RPBE ΔSCF on r2SCAN+rVV10 geometries predicts that a surface Ir atom (bonded to 9 Ir, and to 2 C of the adsorbate; 0.2 Å above the adsorbate-free surface's top heavy atom) beside intact adsorbed CoCp2 on bare Ir(111) (coverage 0.98 per nm²) (remark: its lab check passed, but had no case like this; partly dissociated, with a bond stretched by over 18%; may be in another magnetic state) has a core-level Ir 4f7/2 binding energy (from the Fermi level, calibrated to one measured line) of 60.67 eV and a core-level Ir 4f7/2 binding-energy shift (relative to the substrate's own line) of -0.14 eV.